Simulation summary

Task: estimate the PBEsol, from the optical spectrum result for Li3Ti4O8 (space group P-4m2) (wavelength: 555, thickness: 200).
Answer: plasma energy of the free electrons 3.48 eV

Q: What does r2SCAN give for ZnGaAs3 (space group Pnn2)?
A: The formation energy is -0.25 eV per atom.

Task: estimate the r2SCAN+rVV10 result for HgGa2Se2 (space group P-6m2).
Answer: magnetic moment 0.00 μB per atom

Q: What does r2SCAN give for Sc3ZrNb2N6 (space group Cmcm)?
A: The magnetic moment is 0.00 μB per atom.

Q: What does Boltzmann transport with scattering in proportion to the density of states (r2SCAN's bands fitted to HSE06's, with spin-orbit coupling) give for AgCuHgGeTe4 (space group I-4) (temperature: 300, bands: hse06)?
A: The Seebeck coefficient without doping at 300 K, with scattering in proportion to the density of states is -105 μV/K.

Q: What does r2SCAN give for Cu2GaAlSe4 (space group I-4) (temperature: 300)?
A: The lattice thermal conductivity in its best direction at 300 K by the Boltzmann equation in r2SCAN is 7.06 W/(m K), the mean lattice thermal conductivity with one isotope of each element at 300 K by the Boltzmann equation in r2SCAN is 7.03 W/(m K), the share of the heat-carrying phonons' scattering that is by four-phonon collisions at 300 K by the Boltzmann equation in r2SCAN is 14.4 %, the free path beyond which half of the heat is carried at 300 K by the Boltzmann equation in r2SCAN is 245.8 nm, the lattice thermal conductivity along a at 300 K by the Boltzmann equation in r2SCAN is 6.94 W/(m K) and the lattice thermal conductivity along b at 300 K by the Boltzmann equation in r2SCAN is 6.94 W/(m K).

Q: What does HSE06+D3 give for zincblende SnC (space group F-43m)?
A: The calculated band gap is 1.80 eV.

Q: What does r2SCAN, from the elastic constants give for Cs4NiPdSbP3 (space group Amm2)?
A: The longitudinal sound speed of a polycrystal is 2.62 km/s, the shear sound speed of a polycrystal is 1.42 km/s and the Debye temperature from the elastic constants is 144 K.